## SiH3Cl adsorbed on Cl-precovered (9.2 nm⁻²) Si-terminated TaSi2(10-12), periodic surface cell of 1.53 square nanometres
r2SCAN+rVV10//rev-vdW-DF2 results
remark: the same calculation in rev-vdW-DF2 missed its lab check on clean surfaces; the surface itself rearranges; the layer rearranges into a lower form than its reference; it may split as it lands; may include a further rebuilding of the surface; the layer is metastable; it binds differently on the clean surface
ΔE_ads relative to the clean surface (positive = weaker adsorption): 0.79 eV

## self-trapped holes (a peroxide at charge +2) in amorphous InGaZnO4 (cooled at 270 K/ps)
HSE06 results
remark: a learned potential made the glass; not checked against measurements, and a related check on crystals missed
site-to-site spread (1σ) in the +2/0 transition level for sites at the top of the valence band: 0.19 eV
standard deviation σ of the height of the (+2/0) defect transition level above the valence band edge, over sites at the VB top: 0.22 eV

## 4H-SiC (P6_3mc, No. 186), vanadium on the Si site complexed with Cl on the C site, 4H polytype, charge +1, spin 3/2, on the quasi-cubic site of C and the quasi-cubic site of Si, about Cs symmetry, nucleus: C with 4 Si at 1.86 to 1.89 Å, 6.65 Å from the atom with the most spin, mean of 2 alike
HSE06 results
smallest-magnitude principal component of the carbon-13 HFC tensor: 11.5 MHz
principal ¹³C hyperfine coupling constant of intermediate magnitude: 11.6 MHz
largest-magnitude principal value of the ¹³C hyperfine tensor: 12.9 MHz
core polarisation term of the ¹³C isotropic HFCC: -0.10 MHz

## zircon-type ZrSiO4, interstitial H complexed with Al on the Si site, charge -1, spin 1/2, about C1 symmetry, nucleus: Si with 4 O at 1.62 to 1.63 Å, 2.98 Å from the atom with the most spin
DD-PBE0 on HSE06 geometries results
remark: this charge is never the stable one; the isotropic part lacks core polarization
²⁹Si isotropic hf coupling (Axx + Ayy + Azz)/3: -1.15 MHz
²⁹Si dipolar hyperfine coupling T (A∥ = a_iso + 2T): -0.43 MHz

## N2 adsorbed on Si(111), with one CH3 on each top Si atom, coverage 0.87 per nm², intact
HSE06-D3//r2SCAN+rVV10 results
remark: not checked against measurements
adsorption energy E_ads (negative = exothermic): -0.09 eV

## amorphous indium gallium zinc oxide with an atomic ratio of In:Ga:Zn = 1:4:1, Ga atom (bonded to 5 O; to 4 O without the defect; 3.58 Å from the defect) at an O vacancy (charge 0; the missing O was bonded to 1 In, 1 Ga and 1 Zn; nearest metals Ga at 1.5 Å, In at 1.6 Å, Zn at 2.2 Å, Ga at 3.3 Å and Ga at 3.6 Å)
r2SCAN results
remark: such values missed their lab check; a learned potential made the glass
quadrupole interaction constant C_Q of the ⁷¹Ga nucleus: -22.5 MHz
quadrupolar asymmetry: 0.49

## Mo (Im-3m, No. 229), ordered Fe-for-Mo substitution (1 per 16 Mo sites), neutral Mo15Fe supercell, space group Pm-3m, uniaxial tension along [100], transverse stresses relaxed
r2SCAN results
remark: not checked against measurements; earlier instabilities weren't tested
ideal tensile strength σ_ideal at the first Cauchy stress maximum: 27.8 GPa
engineering tensile strain at peak stress: 12.5 %
change in ideal tensile strength relative to the pure host: -11.8 %

## NbAs (I41md), free-standing 1.73 nm thick (100) film, 10 atomic layers
r2SCAN results
remark: magnetic here, unlike the bulk, perhaps spuriously
relaxed interlayer spacing d_1,2 (layers numbered from the top): 1.667 angstrom
relaxed interlayer spacing d_2,3 (layers numbered from the top): 1.770 angstrom
relaxed interlayer spacing d_3,4 (layers numbered from the top): 1.724 angstrom

## gas-phase protolysis of bis(ethylene)(cyclopentadienyl)rhodium(I) with HBr to Rh(C2H4)2Br + CpH
PW6B95-D3(BJ)//ωB97X-D3(BJ) results
remark: the same calculation in ωB97M-V missed its lab check on transition metals' reaction enthalpies
ΔH of reaction at 298 K: 70.5 kJ/mol

## Si–Ge bond cleavage in Si(OH)2F-GeH3 (a cluster model of SiGe) by HF2⁻ in aqueous solution, extra explicit waters: 3, etchant: 1 M, mechanism: associative
LC-ωPBE-D3(BJ)/SMD//B3LYP-D4 results
remark: this method missed its lab check
ΔGRC relative to isolated reactants (T = 25 °C): 17.2 kJ/mol
first transition-state free energy referenced to the reactants at infinite separation (silicon–fluorine bond formation, 25 °C): 35.3 kJ/mol
ΔG for forming the first intermediate, an adduct, from the separate reactants at 25 °C: 18.9 kJ/mol
ΔG_TS2 relative to the free reactants (Si-Ge breaking, T = 25 °C): 68.9 kJ/mol
second-intermediate free energy referenced to the free reactants (bond broken, entering group bonded to the centre, 25 °C): 38.7 kJ/mol
ΔG(separated reactants → TS3) at 25 °C with 3 H transfers in TS3: 38.6 kJ/mol

## RuCl4 adsorbed on Ru/Si-terminated CsCl-type RuSi(110) precovered with 4.1 N(CH3)2 per nm², periodic surface cell of 0.97 square nanometres
rev-vdW-DF2 results
remark: this method missed its lab check on clean surfaces; the surface itself rearranges; the layer rearranges into a higher form than its reference, and a lower one may exist; an adsorbed state may be short-lived
E_ads (negative if bound): -1.62 eV
ΔE_ads relative to the clean surface (positive = weaker adsorption): 2.73 eV

## Hf1 O4 Si1 (I4_1/amd, No. 141), Bi on the Si site
DD-RSH-CAM results
remark: a further charge may be stable; this method missed its lab check
highest thermodynamically stable charge state: 1 e